Computed values

When Se_O in alpha-Al2O3 (R-3c) (charge state 0) is calculated with r2SCAN, the average net Bader charge of 4 aluminum atoms at a distance of 2.2 Å from the defect centre is 2.47 e, the average net Bader charge of 2 oxygen atoms at a distance of 2.7 Å from the defect centre is -1.67 e, the average net Bader charge of 6 oxygen atoms at a distance of 2.8 Å from the defect centre is -1.67 e, the average net Bader charge of 2 oxygen atoms at a distance of 2.9 Å from the defect centre is -1.68 e, the O Bader charge (one atom, 3.0 Å from the defect center) is -1.68 e and the average net Bader charge of 2 oxygen atoms at a distance of 3.9 Å from the defect centre is -1.67 e.
When the Zn_Al-Vac_N associate in w-AlN (charge state 0) is calculated with r2SCAN (remark: the vacancy's electrons may be shared out unevenly), the average net Bader charge of 2 aluminum atoms at a distance of 3.3 Å from the defect centre is 2.41 e, the average net Bader charge of 2 nitrogen atoms at a distance of 3.6 Å from the defect centre is -2.42 e and the N Bader charge (one atom, 3.9 Å from the defect center) is -2.41 e.